r²SCAN gives Au2Sc6ON (Fm-3m, #225) a Fermi-level density of states of 0.91 per eV per atom. r²SCAN+rVV10 predicts that Ni2NbTeSe2 (P2_1/m, #11) has a Fermi-level density of states of 0.58 per eV per atom.